First-principles data

Calculations on the reaction H2O(g) → O(surface) + H2(g) on O adsorbed on clean Al(111), coverage 1.2 nm⁻² (0.83 nm² cell) with rev-vdW-DF2//r2SCAN+rVV10 (remark: r2SCAN+rVV10 missed its lab check) yield a ΔE_r averaged over coverage from 0 to this value of -1.96 eV.
Calculations on the reaction 1/2 Cl2(g) → Cl(surface) on Cl-covered AlN(10-10) at a coverage of 6.5 Cl atoms/nm², starting from the clean surface (0.93 nm² cell) with RPBE//r2SCAN+rVV10 (remark: not checked against measurements; a rebuilt layer, which a real surface needn't reach) yield a ΔE_r averaged over coverage from 0 to this value of -1.89 eV and a ΔE_r averaged over the coverage interval starting at 4.3 nm⁻² and ending at this coverage of -2.43 eV.